Calculated properties

rev-vdW-DF2 run on Co(CH₂CHCH₂)(CO)₃* → Co(CH₂CHCH₂)(CO)₂* + CO* on I-precovered (5.1 nm⁻²) Co/Si-terminated CoSi(100), 1.56 nm² surface supercell finished: Co–C distance in the transition state, breaking bond = 3.29 Å, magnitude of the TS imaginary frequency with the slab atoms held fixed = 27 cm^-1, Q_ads^TS (Bader, net) = -0.13 e, ZPE correction to the forward barrier = 0.00 eV